First-principles data

According to PBE0-D3(BJ)/SMD//B3LYP-D4, the wet chemical oxidation of the In-As bond in InAs (cluster model InCl2(H2O)-AsH2) by aqueous H2O2 (reactants plus 3 explicit H2O, etchant conc. 1 M, multistep oxidative route) (remark: this method missed its lab check; includes the metal's uptake of water; the metal may hold too few waters) has a Gibbs free energy of the reactant complex relative to the separated reactants at 25 °C of 7.5 kJ/mol, a Gibbs energy of the first transition state relative to the separated reactants (As-O forms, O-O breaks and 3 H transfers, 25 °C) of 87.3 kJ/mol, a Gibbs energy of the intermediate relative to the separated reactants (with the bond whole and no new group other than water on the metal after the oxidant has split, 25 °C) of -247.4 kJ/mol and a relative free energy of the product complex (PC) at 25 °C, with the sum of the isolated reactants set to zero of -255.9 kJ/mol.
According to rev-vdW-DF2, Ir_n (n = 5) on an α-cristobalite SiO2(101) slab carrying 4.9 surface Si-CH3 units per nm² (not reacted with the substrate) (remark: the same calculation in r2SCAN+rVV10 missed its lab check; rests on an intact structure that is metastable against reacting with the surface; the flat form isn't level) has an energy of the heaped or upright form less the flat-lying form of -0.81 eV.
At the a collision-limit estimate on r2SCAN-D4//PBE0-D3(BJ) level, the gas-phase reaction Cu(hfac)(vtms) → Cu(hfac) + SiMe3(vinyl) (hfac: hexafluoroacetylacetonato, vtms: vinyltrimethylsilane) (remark: not checked against measurements) shows a log10 k∞ (s⁻¹), upper bound, 200 °C of -4.1, a log10 k∞ (s⁻¹), upper bound, 300 °C of 0.1 and a log10 k∞ (s⁻¹), upper bound, 400 °C of 3.0.
At the rev-vdW-DF2 level, an ordered monolayer of the phosphonic acid C12H11O3P (R-PO(OH)2 → RPO3H* + ½ H2, R = biphenyl-4-yl) on bare (0001)-oriented ruthenium surface (coverage 4.54 molecules nm⁻², 2 per surface cell) (remark: this kind of calculation missed its lab check) shows a film thickness from the topmost atom of the uncoated substrate to the topmost atom of the monolayer, ignoring hydrogen of 11.5 Å.